First-principles data

Formula, Symmetry, Method, Mean atomic volume [Å^3/atom]
ThRuC2, Amm2, r2SCAN+rVV10, 14.4
InGa2N3, No. 33, r2SCAN+rVV10, 12.5
BaY3Te4, R-3m, r2SCAN+rVV10, 31.8
Sc4B4CO, No. 160, PBEsol, 10.6